Computed values

crystal, symmetry, system, theory, frequency at which the normalised accumulated lattice thermal conductivity for 100 nm crystallites reaches 50% [1/cm], frequency at which the normalised accumulated lattice thermal conductivity for 100 nm crystallites reaches 90% [1/cm]
MgGaAlSe₄, "I4̄, No. 82", for T = 600 K, r2SCAN+rVV10, 49, 103
RuAl₂, "I4/mmm, No. 139", for T = 600 K, r²SCAN, 156, 323
Cu2ScO4, C2/c, at 600 K, r²SCAN, 108, 261
GaAlCr₂O₆, "R3, No. 146", for T = 300 K, r2SCAN+U, 127, 307